Compound, Case, Method, Remark, Result
bare Ru(0001) slab, "tricarbonyl(trimethylenemethane)ruthenium adsorbed on a full inhibitor layer of p-toluidine (bound by toluidine → C7H8N* + ½ H2; 1.9 per nm²), 1.57 nm² cell", r2SCAN+rVV10, it binds more strongly between the inhibitors, closest approach of the molecule's O to any inhibitor H atom 2.51 Å; z-position of the precursor Ru relative to the top heavy atom of the undisturbed layer 2.8 Å; net Bader charge of the adsorbed molecule -0.03 e
bare W(110) slab, "tricarbonyl(cycloheptatriene)molybdenum adsorbed on a full inhibitor layer of butanethiol (bound by BuSH → C4H9S* + ½ H2; 6.1 per nm²), less one molecule per cell,, 1.48 nm² cell", r2SCAN+rVV10, it binds more strongly between the inhibitors; the reference layer relaxed to a lower form, closest approach of the molecule's O to any inhibitor H atom 2.54 Å; net Bader charge of the adsorbed molecule -0.20 e
bare Pt(111), "MoO2Cl2 adsorbed on a full inhibitor layer of butanal (bound by butanal → C4H7O* + ½ H2; 5.4 per nm²), 1.67 nm² cell", r2SCAN+rVV10, the reference layer relaxed to a lower form, closest approach of the molecule's O to any inhibitor H atom 2.49 Å; z-position of the precursor Mo relative to the top heavy atom of the undisturbed layer 2.4 Å; net Bader charge of the adsorbed molecule -0.18 e
bare TiN(100), "Mo(CO)6 adsorbed on a full inhibitor layer of benzotriazole (bound by benzotriazole → C6H4N3* + ½ H2; 5.0 per nm²), 1.78 nm² cell", r2SCAN+rVV10, -, closest approach of the molecule's O to any inhibitor H atom 2.61 Å; z-position of the precursor Mo relative to the top heavy atom of the undisturbed layer 3.8 Å; net Bader charge of the adsorbed molecule -0.02 e
amorphous HfO2 surface with an OH density of 6.7 nm⁻², "Hf(NO3)4 adsorbed on a full inhibitor layer of aniline (bound by aniline + OH* → C6H6N* + H2O; 4.2 per nm²), 1.19 nm² cell", r2SCAN+rVV10, one patch of a glass that a learned potential made, closest approach of the molecule's O to any inhibitor H atom 2.51 Å; z-position of the precursor Hf relative to the top heavy atom of the undisturbed layer 1.4 Å; net Bader charge of the adsorbed molecule -0.06 e